Calculated properties

[PBE+D3] AlB3As4 (Pmm2, orthorhombic), at 1 GPa (remark: doubtful): D(E) averaged from about 0.2 eV below to about 0.2 eV above EF = 0.073 states/eV per atom
[PBE] zirconium(I) chloride, atomically thin sheet, +1.6% biaxial strain in its plane (remark: doubtful): D(E) averaged from about 0.2 eV below to about 0.2 eV above EF = 0.213 states/eV per atom
[r²SCAN] Tl3Pb (P63/mmc, hexagonal): D(E) averaged from about 0.2 eV below to about 0.2 eV above EF = 0.469 states/eV per atom
[PBE+D3(BJ)] BiTaAs2Cl2 (P-6m2, hexagonal): D(E) averaged from about 0.2 eV below to about 0.2 eV above EF = 0.513 states/eV per atom
[r²SCAN] rock-salt tantalum(IV) carbide (Fm-3m, cubic): D(E) averaged from about 0.2 eV below to about 0.2 eV above EF = 0.305 states/eV per atom, mean Fermi speed = 9.978 10⁵ m/s
[LDA] Ge3SiC2 (P3m1, trigonal), at 1 GPa: D(E) averaged from about 0.2 eV below to about 0.2 eV above EF = 0.298 states/eV per atom
[r²SCAN] MoMnB2 (I41md, tetragonal): D(E) averaged from about 0.2 eV below to about 0.2 eV above EF = 0.384 states/eV per atom, degree of spin polarisation around EF = 9.63 %, largest atomic spin magnetic moment = 2.740 Bohr magnetons
[PBE] ZrWMo2N4 (P-3m1, trigonal), -2.4% biaxial strain in the (0001) plane: D(E) averaged from about 0.2 eV below to about 0.2 eV above EF = 0.375 states/eV per atom, E(ε) − E(0) = 25.96 meV per atom, avg. in-plane stress (+ = tension) = -16.25 GPa
[LDA] Al4C2Ge (R3m, rhombohedral): D(E) averaged from about 0.2 eV below to about 0.2 eV above EF = 0.261 states/eV per atom
[PBEsol] Hf4CN3 (Cmmm, orthorhombic), on the lattice of Ti4CN3: D(E) averaged from about 0.2 eV below to about 0.2 eV above EF = 0.205 states/eV per atom
[LDA (VWN)] L21 YbAu2In, -1.5% biaxial strain in the (111) plane: D(E) averaged from about 0.2 eV below to about 0.2 eV above EF = 1.149 states/eV per atom, mean Fermi speed = 3.346 10⁵ m/s
[rev-vdW-DF2] CdI2-type iron dibromide (P-3m1, trigonal), on the lattice of CoBr2: D(E) averaged from about 0.2 eV below to about 0.2 eV above EF = 0.945 states/eV per atom, mean Fermi speed = 1.228 10⁵ m/s, degree of spin polarisation around EF = -100 %, largest atomic spin magnetic moment = 3.450 Bohr magnetons; vs observed: unstrained FeBr2 (hexagonal, P-3m1): ordered moment = 4.4 μB (for Fe, neutron diffraction)